DFT results

Formula	Space group	Case	Method	Remark	Result
ZrCuSiP	P4/nmm	(100) surface, 3.6 Å film	r2SCAN meta-GGA	-	density of states within about 0.2 eV of the Fermi energy 0.349 states/eV per atom
ScHf3Te8	C2/m, No. 12	nanosheet, 1 layer	DFT-LDA	-	density of states within about 0.2 eV of the Fermi energy 0.216 states/eV per atom
Ca2Rh2Sb	C2/c, No. 15	-	HSE06 hybrid DFT	-	density of states within about 0.2 eV of the Fermi energy 0.196 states/eV per atom
Sr3CaZn2	P4/mmm	(110) surface, 10.9 Å film	vdW-DF3-opt1	-	density of states within about 0.2 eV of the Fermi energy 1.065 states/eV per atom
Ir2ZnGa	P4/mmm	-	vdW-DF-C09	-	density of states within about 0.2 eV of the Fermi energy 0.213 states/eV per atom; Fermi-surface average of v_F 10.08 10⁵ m/s
YNi2CuGa4	R-3m, No. 166	(11-20) facet, 10.1 Å film	DFT (PBEsol)	-	density of states within about 0.2 eV of the Fermi energy 0.457 states/eV per atom
ScHfIrPd	F-43m, No. 216	-	r2SCAN meta-GGA	-	density of states within about 0.2 eV of the Fermi energy 0.580 states/eV per atom; Fermi-surface average of v_F 5.060 10⁵ m/s
Mg3PdIn	-	(001) surface slab, about 9 Å thick (on the ordered crystal's own axes)	DFT (PBEsol)	doubtful	density of states within about 0.2 eV of the Fermi energy 0.578 states/eV per atom